DFT results

Compound & Symmetry & System & Method & Remark & Result \\
\hline
W₅Mo₇ & No. 10 & biaxially strained by +2% in the (001) plane & DFT-PBEsol & doubtful: two programs disagree under PBEsol & Im(ñ) at 589 nm 3.777; Im(ñ) at 193 nm 3.236 \\
KBaHgSb & No. 215 & - & DFT-r2SCAN & doubtful & Im(ñ) at 589 nm 2.896 \\
pyrite-type palladium disulfide & No. 205 & at 4 GPa & DFT-r2SCAN & doubtful: two programs disagree under PBEsol & Im(ñ) at 589 nm 0.881 \\
VAs & I41md & - & DFT-PBEsol & doubtful: two programs disagree under PBEsol & Im(ñ) at 589 nm 2.622 \\
Zn₈SeTe₇ & No. 25 & under +1.2% shear between [100] and [001] & DFT-r2SCAN & doubtful & Im(ñ) at 589 nm 0.129; Im(ñ) at 193 nm 2.252 \\
HfPt₂Se₆ & No. 12 & - & MGGAC & doubtful & Im(ñ) at 589 nm 1.172 \\
TaW2B4 & Immm & +3.38% shear strain between [100] and [010] & DFT-PBEsol & doubtful: two programs disagree under PBEsol & Im(ñ) at 589 nm 4.513; Im(ñ) at 193 nm 2.294 \\
Mg₈S₃O₂SeTe₂ & No. 25 & - & DFT-PBEsol & doubtful & Im(ñ) at 589 nm 0.082 \\
Cr₄Mo₃ & No. 12 & biaxially strained by +2.25% in the (001) plane & DFT-PBEsol & doubtful: two programs disagree under PBEsol & Im(ñ) at 589 nm 4.195; Im(ñ) at 193 nm 2.600 \\
AgGaSO & No. 7 & 50% unlike-species pairs, P1 ordering & TASK & doubtful & Im(ñ) at 589 nm 0.044 \\
In₂GaP₂As & No. 71 & at 10 GPa & DFT-r2SCAN & doubtful & Im(ñ) at 589 nm 1.262 \\
Lu3ScSb4 & Pm-3m & - & r²SCAN+rVV10 & doubtful & Im(ñ) at 589 nm 1.749 \\
Li4CdN2 & C2/m & +2.4% biaxial strain in the (0001) plane, other dimensions held & PBE0-1/3 & doubtful & Im(ñ) at 589 nm 0.000 \\
SnAsS₃ & No. 12 & - & GW (G₀W₀@PBE) & doubtful & Im(ñ) at 589 nm 0.006; refractive index at 193 nm 1.664 \\
pyrite-type platinum dioxide & - & - & DFT-r2SCAN & doubtful: two programs disagree under PBEsol & Im(ñ) at 589 nm 0.731; Im(ñ) at 193 nm 2.260 \\
CuCd2GaS4 & Pmn21 & - & DFT-HSE06 & doubtful & Im(ñ) at 589 nm 0.034 \\